DFT results

| Compound | Symmetry | System | Theory | Remark | Energy of formation [eV] |
|---|---|---|---|---|---|
| HgCdI₄ | P4̄m2, #115 | neutral point defect Hg_Cd, 24-atom cell, μ_i = μ_i(pure element) | PBE+D3(BJ) | - | 0.83 |
| Sn₂Mg₂As₃ | R3m, #160 | neutral point defect Mg_Sn (6-fold site), 28-atom cell, μ_i = μ_i(pure element) | PBE | - | -0.88 |
| HfSnPtSe6 | P3m1 | neutral Sn-on-Se antisite (site 5 of 6), 36-atom cell, from the pure elements | PBE+D3(BJ) | - | 1.02 |
| trigonal GeSb₄Te₇ | - | neutral point defect V_Sb (site 2 of 2), 36-atom cell, μ_i = μ_i(pure element) | r2SCAN+rVV10 | - | 1.38 |
| Al₂SeS | P6̄m2, #187 | neutral point defect V_Se, 32-atom cell, μ_i = μ_i(pure element) | LDA | doubtful: it includes the strain energy of another functional's geometry | 3.07 |
| InBi₂SbTe₆ | - | neutral point defect Sb_Bi (site 1 of 2) in a sheet, 20-atom cell, μ_i = μ_i(pure element) | SevenNet-0 (machine-learned potential) | - | 0.26 |
| Ti4Pt4Ge3Si | Amm2 | neutral Ti vacancy (site 2 of 3), 24-atom cell, from the pure elements | PET-OMat-S (machine-learned potential) | - | 3.73 |
| Zr₂GeSiO₈ | I4̄, #82 | neutral point defect V_Zr (site 1 of 2), 24-atom cell, μ_i = μ_i(pure element) | SevenNet-l3i5 (machine-learned potential) | - | 16.13 |